DFT results

Calculations on monoclinic In6Se7 (P2_1/m) (temperature: 600, bands: hse06) with Boltzmann transport at a constant relaxation time (r2SCAN's bands fitted to HSE06's, with spin-orbit coupling) yield an undoped Seebeck coefficient at 600 K of -65 μV/K.